alpha-quartz O2Si, substitutional Nb impurity at the Si site (NbSi), charge 0, spin 1/2, about C2 symmetry, nucleus: O with 1 Si at 1.61 Å and 1 Nb at 1.90 Å, 1.9 Å from the atom with the most spin, mean of 2 alike by HSE06 => isotropic hyperfine interaction with the oxygen-17 nucleus 3.09 MHz, ¹⁷O anisotropic HFCC A_aniso (A∥ = A_iso + 2A_aniso) -5.89 MHz, eQV_zz/h at the ¹⁷O nucleus -2.88 MHz, η 0.18, site spin magnetisation (Voronoi-cell integration) 0.046 electrons, atomic p spin population ρp (PAW sphere) 0.013 electrons
HfO2 [No. 29], oxygen divacancy (VO–VO), charge -1, spin 1/2, on the O site with 4 Hf at a mean 2.18 Å and the O site with 4 Hf at a mean 2.18 Å, about C1 symmetry, nucleus: O with 3 Hf at 2.02 to 2.16 Å, 3.59 Å from the atom with the most spin by r²SCAN on HSE06 geometries (remark: this charge is never the stable one; the electron may be partly the host's own; in a test radical the isotropic part was over 25% off the all-electron value) => isotropic hyperfine interaction with the oxygen-17 nucleus -14.1 MHz, ¹⁷O anisotropic HFCC A_aniso (A∥ = A_iso + 2A_aniso) -3.13 MHz
bixbyite In2O3, substitutional Ni impurity at the In site (NiIn), charge 0, spin 1/2, on the In site with 6 O at a mean 2.18 Å, about Ci symmetry, nucleus: O with 1 Ni at 1.96 Å and 3 In at 2.20 to 2.27 Å, 1.96 Å from the atom with the most spin, mean of 2 alike by r²SCAN on HSE06 geometries (remark: in a test radical the isotropic part was over 25% off the all-electron value) => isotropic hyperfine interaction with the oxygen-17 nucleus -8.41 MHz, ¹⁷O anisotropic HFCC A_aniso (A∥ = A_iso + 2A_aniso) 3.93 MHz
rutile GeO2 [P42/mnm], vacancy of Ge, charge -1, spin 1/2, about Cs symmetry, nucleus: O with 2 Ge at 1.76 to 1.77 Å, 2.24 Å from the atom with the most spin, mean of 2 alike by PBEsol on HSE06 geometries (remark: the state is in doubt) => isotropic hyperfine interaction with the oxygen-17 nucleus -51.4 MHz, ¹⁷O anisotropic HFCC A_aniso (A∥ = A_iso + 2A_aniso) -10.4 MHz, eQV_zz/h at the ¹⁷O nucleus -6.34 MHz, site spin magnetisation (Voronoi-cell integration) 0.066 electrons
α-Al2O3 [R-3c], interstitial W, charge +1, spin 1/2, about Ci symmetry, nucleus: O with 4 Al at 1.86 to 2.22 Å and 1 W at 2.13 Å, 2.13 Å from the atom with the most spin, mean of 2 alike by HSE06 => isotropic hyperfine interaction with the oxygen-17 nucleus -1.71 MHz, ¹⁷O anisotropic HFCC A_aniso (A∥ = A_iso + 2A_aniso) -5.97 MHz, eQV_zz/h at the ¹⁷O nucleus -1.45 MHz, η 0.49, site spin magnetisation (Voronoi-cell integration) 0.049 electrons, atomic p spin population ρp (PAW sphere) 0.017 electrons
ordered Hf0.5Zr0.5O2 [No. 7], complex formed by interstitial O and H at an interstitial site (O_i–H_i), polar orthorhombic phase, Hf and Zr in alternate (001) planes, charge 0, spin 1/2, about C1 symmetry, nucleus: O with 1 H at 0.99 Å, 1 Hf at 2.14 Å and 2 Zr at 2.22 to 2.39 Å, part of the defect, 2.3 Å from the atom with the most spin by r²SCAN on HSE06 geometries (remark: this charge is never the stable one; in a test radical the isotropic part was over 25% off the all-electron value) => isotropic hyperfine interaction with the oxygen-17 nucleus -11.2 MHz, ¹⁷O anisotropic HFCC A_aniso (A∥ = A_iso + 2A_aniso) -3.54 MHz
m-O2Zr, substitutional Cu impurity at the Zr site (CuZr), charge +1, spin 1, about C1 symmetry, nucleus: O with 3 Zr at 2.08 to 2.19 Å and 1 O at 2.30 Å, 4.96 Å from the atom with the most spin by HSE06 (remark: a lower, rearranged state exists) => isotropic hyperfine interaction with the oxygen-17 nucleus -23.0 MHz, ¹⁷O anisotropic HFCC A_aniso (A∥ = A_iso + 2A_aniso) -19.3 MHz, eQV_zz/h at the ¹⁷O nucleus -3.18 MHz, η 0.30, site spin magnetisation (Voronoi-cell integration) 0.230 electrons, PAW-sphere s spin population of the atom 0.007 electrons
GaInO4Zn [No. 10], In monovacancy (VIn), Ga and Zn ordered in rows, charge 0, spin 1/2, on the In site with 6 O at a mean 2.19 Å, about C1 symmetry, nucleus: O with 1 Ga at 1.87 Å and 2 Zn at 1.95 to 1.97 Å, 3.55 Å from the atom with the most spin by DD-PBE0 on HSE06 geometries (remark: the state is in doubt) => isotropic hyperfine interaction with the oxygen-17 nucleus -3.40 MHz, ¹⁷O anisotropic HFCC A_aniso (A∥ = A_iso + 2A_aniso) -2.32 MHz, eQV_zz/h at the ¹⁷O nucleus 2.90 MHz, site spin magnetisation (Voronoi-cell integration) 0.012 electrons
anatase O2Ti, substitutional Cu impurity at the Ti site (CuTi), charge -1, spin 1, about D2d symmetry, nucleus: O with 2 Ti at 1.88 to 1.94 Å and 1 Cu at 1.96 Å, 1.96 Å from the atom with the most spin, mean of 4 alike by DD-PBE0 on HSE06 geometries => isotropic hyperfine interaction with the oxygen-17 nucleus -33.4 MHz, ¹⁷O anisotropic HFCC A_aniso (A∥ = A_iso + 2A_aniso) -10.3 MHz, eQV_zz/h at the ¹⁷O nucleus -3.52 MHz, site spin magnetisation (Voronoi-cell integration) 0.121 electrons